Calculated properties

## (CH3)2Si[N(CH3)2]2 adsorbed on clean Cu(100), not dissociated, surface concentration 0.99E14 cm-2
r2SCAN+rVV10 results
net atoms-in-molecules (Bader) charge on the adsorbate: 0.00 e
adsorption-induced work function change: -1.71 eV

## bare β-Si3N4 (10-10) surface, surface N atom (bonded to 3 Si; 2.0 Å below the adsorbate-free surface's top heavy atom) beside reacted GaMe3 (split into CH3Ga (on N) and 2 × CH3 (on Si)), 0.76 nm⁻² coverage
r2SCAN+rVV10 results
remark: other products may be lower
smallest bonded N–Si distance: 1.73 Å
d_max(N–Si): 1.74 Å

## diffusion of the pair of substitutional Sn and a vacancy on Si sites in bulk fluorite NiSi2
DFT (PBEsol) results
remark: not checked against measurements
migration barrier Em: 1.35 eV

## 180° polarization domain wall on the (110) plane of orthorhombic HfO2 (space group No. 29, Pca2_1), tetragonal pattern preserved across the wall, polar layers aligned
DFT (PBEsol) results
remark: not checked against measurements
wall energy: 363.8 mJ/m²
domain-wall propagation barrier for one step of the whole wall, O crossing the cation plane: 622.8 mJ/m²
ΔP across the domain wall (oxygen crossing the cation plane): 135.6 μC/cm2

## Cl loss from adsorbed NiCl2 to give NiCl* and Cl* on Al/Ni-terminated NiAl(110) with 12.8 atoms/nm² of predeposited Al, 0.94 nm² of surface per periodic cell
r2SCAN+rVV10//rev-vdW-DF2 results
remark: the same calculation in rev-vdW-DF2 missed its lab check on clean surfaces' barriers; the surface itself rearranges
reverse barrier height, Eb,rev, from products at infinite separation on the surface: 0.44 eV

## hydroxylated α-cristobalite SiO2(101) (single silanols, 4.9 OH/nm²), reaction O-H* + InMe2(dmp) → O-InMe(dmp)* + CH4 (first ligand exchange; dmp = 3-dimethylaminopropyl), calculated in a cell of 1.63 square nanometers
HSE06-D3(BJ)//r2SCAN+rVV10 with a ωB97M-V cluster correction results
remark: r2SCAN+rVV10 missed its lab check on barriers
activation energy from the adsorbed state: 0.85 eV
transition-state energy relative to the separated reactants: -0.03 eV
activation barrier for the reverse reaction, starting from the adsorbed products: 1.41 eV

## 2H-WS2 (space group P63/mmc) with Hf replacing 4.17% of the W atoms (7.7×10²⁰ cm⁻³), ordered uncharged dopants in a bulk layered crystal, r2SCAN+rVV10-optimized lattice of the undoped material, spin-orbit effects ignored
HSE06 on r2SCAN+rVV10 geometries results
remark: not checked against measurements
calculated band gap Eg of the undoped host: 1.576 eV
calculated gap between occupied and unoccupied bands of the doped supercell at the sampled k-points: 0.255 eV

## amorphous In-Ga oxide (In:Ga = 1:1), Ga atom (neighbours O at 1.95, 1.95, 1.97 and 1.97 Å; H at 1.55 Å; nearest metal In at 2.82 Å; 1.55 Å from the defect) at interstitial H (charge -1; as H on metal; nearest metals Ga at 1.5 Å, In at 2.0 Å, In at 2.8 Å, Ga at 3.1 Å and In at 3.5 Å)
HSE06 ΔSCF on r2SCAN geometries results
remark: not checked against measurements; a learned potential made the glass; usually not the lowest form at this charge; without the cell's charged background, about 0.2 eV higher per unit of positive charge
ΔBE(Ga 2p) relative to the Ga mean in the defect-free film: -0.29 eV

## transition state of the gas-phase silylation MoH2(EtCp)2 + SiH4 → MoH(EtCp)2(SiH3) + H2, reaction path with 2S+1 = 1
ωB97X-D3(BJ) results
d(H–H) of the forming bond: 1.29 Å
Mayer bond order for the newly forming hydrogen–hydrogen bond: 0.22

## bare Mo(110), loss peak (mostly the rock of CH3 bonded to N) in the infrared difference spectrum (after less before, reacting groups only, field normal to the surface, 20 cm-1 line width) of the step NMe2* → MeN=CH2* + H* (earlier: NMe2 is adsorbed alone), 1.1 nm² cell
r2SCAN+rVV10 results
remark: such values missed their lab check in r2SCAN+rVV10; the product may have lower forms
ν̃_harm: 1195 cm⁻¹

## γ-InSe (R3m) with Si on 3.12% of the In sites (5.3×10²⁰ cm⁻³), bulk layered crystal, periodic array of neutral dopants, site beside 3 Se and 1 In (in its layer's upper half, along z), at the undoped r2SCAN+rVV10 lattice, site symmetry 3m, no spin-orbit coupling
HSE06 on r2SCAN+rVV10 geometries results
remark: this method missed its lab check; another form is close in energy, and other methods may prefer it
BM shift (undoped host, RBA, same electron density n): 0.915 eV
optical effective mass for the same electron doping modeled by a rigid Fermi-level shift in the undoped host: 0.330 m0
unscreened ħω_p (undoped host, rigid bands, same electron concentration): 1.49 eV

## monoclinic zirconium dioxide (P2_1/c), cadmium replacing zirconium, charge -1, spin 1/2, about C1 symmetry, nucleus: Cd with 7 O at 2.16 to 2.48 Å, part of the defect, 2.48 Å from the atom with the most spin
DD-PBE0 on HSE06 geometries results
remark: this charge is never the stable one; the isotropic part lacks core polarization
A_iso(¹¹¹Cd): 131 MHz
axial part (A∥ − a_iso)/2 of the cadmium-111 hyperfine interaction: -11.2 MHz